DFT results

## Hf6CoBi2 in P-62m, hexagonal, structure optimized with r2SCAN
r²SCAN + SOC + Boltzmann transport with a constant mean free path results
remark: the same calculation in r2SCAN missed its lab check; so anisotropic that a polycrystal's value can lie far from the mean
effective carrier density derived from the magnitude of the averaged Hall coefficient at 295 K: 0.510 ×10²² cm⁻³

## Ni2In3 in P-3m1, trigonal, structure optimized with r2SCAN
r²SCAN + Boltzmann transport with a constant mean free path results
remark: this method missed its lab check
effective carrier density derived from the magnitude of the averaged Hall coefficient at 295 K: 2.81 ×10²² cm⁻³
Hall mobility at 295 K normalized to a 1 nm mean free path: 1.52 cm² V⁻¹ s⁻¹

## monoclinic Nb6C5, crystal structure from r2SCAN, cell edges c, a, b in order of increasing length
HSE06 + Boltzmann transport with a constant mean free path results
remark: the same calculation in r2SCAN missed its lab check
effective carrier density derived from the magnitude of the averaged Hall coefficient at 295 K: 2.12 ×10²² cm⁻³
Hall mobility at 295 K normalized to a 1 nm mean free path: 1.77 cm² V⁻¹ s⁻¹

## Sc4Rh7Ge6 in Im-3m, cubic, structure optimized with r2SCAN
r²SCAN + SOC + Boltzmann transport with a constant mean free path results
remark: the same calculation in r2SCAN missed its lab check
effective carrier density derived from the magnitude of the averaged Hall coefficient at 295 K: 1.53 ×10²² cm⁻³
Hall mobility at 295 K normalized to a 1 nm mean free path: 1.90 cm² V⁻¹ s⁻¹

## Cu5Sn2Te7 in C2, monoclinic, structure optimized with r2SCAN, axes chosen so that a > c > b
PBEsol + Boltzmann transport with a constant mean free path results
remark: the same calculation in r2SCAN missed its lab check; without dispersion, so weakly bound layers or chains may lie too far apart
effective carrier density derived from the magnitude of the averaged Hall coefficient at 295 K: 0.411 ×10²² cm⁻³
Hall mobility at 295 K normalized to a 1 nm mean free path: 3.53 cm² V⁻¹ s⁻¹

## TlCu2Se2 in I4/mmm, r2SCAN structure
HSE06 + Boltzmann transport with a constant mean free path results
remark: the same calculation in r2SCAN missed its lab check; so anisotropic that a polycrystal's value can lie far from the mean
effective carrier density derived from the magnitude of the averaged Hall coefficient at 295 K: 2.20 ×10²² cm⁻³
Hall mobility at 295 K normalized to a 1 nm mean free path: 1.23 cm² V⁻¹ s⁻¹

## Cu7Cd4As in Pnnm, orthorhombic, crystal structure from r2SCAN, cell edges c, a, b in order of increasing length
r²SCAN + Boltzmann transport with a constant mean free path results
remark: this method missed its lab check; the bands' parts of the mean Hall coefficient nearly cancel, so unequal scattering could change even its sign
effective carrier density derived from the magnitude of the averaged Hall coefficient at 295 K: 11.4 ×10²² cm⁻³
Hall mobility at 295 K normalized to a 1 nm mean free path: 0.318 cm² V⁻¹ s⁻¹

## Sr5Al9 in R-3m, r2SCAN structure
HSE06 + Boltzmann transport with a constant mean free path results
remark: the same calculation in r2SCAN missed its lab check; so anisotropic that a polycrystal's value can lie far from the mean
effective carrier density derived from the magnitude of the averaged Hall coefficient at 295 K: 1.01 ×10²² cm⁻³
Hall mobility at 295 K normalized to a 1 nm mean free path: 2.31 cm² V⁻¹ s⁻¹

## Rb2Hg7 in P-3m1, trigonal, structure optimized with r2SCAN
r²SCAN + Boltzmann transport with a constant mean free path results
remark: this method missed its lab check; the bands' parts of the mean Hall coefficient nearly cancel, so unequal scattering could change even its sign
effective carrier density derived from the magnitude of the averaged Hall coefficient at 295 K: 2.87 ×10²² cm⁻³
Hall mobility at 295 K normalized to a 1 nm mean free path: 0.764 cm² V⁻¹ s⁻¹

## Cr5B3 in I4/mcm, r2SCAN structure
r²SCAN + Boltzmann transport with a constant mean free path results
remark: this method missed its lab check
effective carrier density derived from the magnitude of the averaged Hall coefficient at 295 K: 4.48 ×10²² cm⁻³
Hall mobility at 295 K normalized to a 1 nm mean free path: 1.77 cm² V⁻¹ s⁻¹

## LaNi9Si2 in I4_1/amd, tetragonal, structure optimized with r2SCAN
PBEsol + Boltzmann transport with a constant mean free path results
remark: the same calculation in r2SCAN missed its lab check; so anisotropic that a polycrystal's value can lie far from the mean
effective carrier density derived from the magnitude of the averaged Hall coefficient at 295 K: 18.5 ×10²² cm⁻³
Hall mobility at 295 K normalized to a 1 nm mean free path: 0.177 cm² V⁻¹ s⁻¹

## LuPdSn in P-62m, hexagonal, structure optimized with r2SCAN
LAK + Boltzmann transport with a constant mean free path results
remark: the same calculation in r2SCAN missed its lab check; so anisotropic that a polycrystal's value can lie far from the mean
effective carrier density derived from the magnitude of the averaged Hall coefficient at 295 K: 0.678 ×10²² cm⁻³
Hall mobility at 295 K normalized to a 1 nm mean free path: 4.22 cm² V⁻¹ s⁻¹

## B2 TiRh, structure optimized with r2SCAN
PBEsol + Boltzmann transport with a constant mean free path results
remark: the same calculation in r2SCAN missed its lab check; the lattice has imaginary phonons at 295 K in one or more functionals
effective carrier density derived from the magnitude of the averaged Hall coefficient at 295 K: 5.94 ×10²² cm⁻³
Hall mobility at 295 K normalized to a 1 nm mean free path: 1.97 cm² V⁻¹ s⁻¹

## Ba2Mg3Si4 in C2/m, monoclinic, r2SCAN-optimized geometry with lattice parameters b < a < c
LAK + Boltzmann transport with a constant mean free path results
remark: the same calculation in r2SCAN missed its lab check
effective carrier density derived from the magnitude of the averaged Hall coefficient at 295 K: 0.659 ×10²² cm⁻³
Hall mobility at 295 K normalized to a 1 nm mean free path: 0.864 cm² V⁻¹ s⁻¹

## γ''-NbNi3, structure optimized with r2SCAN
HSE06 + Boltzmann transport with a constant mean free path results
remark: the same calculation in r2SCAN missed its lab check
effective carrier density derived from the magnitude of the averaged Hall coefficient at 295 K: 6.44 ×10²² cm⁻³
Hall mobility at 295 K normalized to a 1 nm mean free path: 0.722 cm² V⁻¹ s⁻¹

## Heusler LiAg2In in Fm-3m, cubic, structure optimized with r2SCAN
LAK + Boltzmann transport with a constant mean free path results
remark: the same calculation in r2SCAN missed its lab check
effective carrier density derived from the magnitude of the averaged Hall coefficient at 295 K: 9.46 ×10²² cm⁻³
Hall mobility at 295 K normalized to a 1 nm mean free path: 0.697 cm² V⁻¹ s⁻¹